Calculated properties

RaB2PbO6 (space group R-3), Al substituting for B, 1 in 8 by HSE => theoretical energy separation between the highest filled and lowest empty states 3.092 eV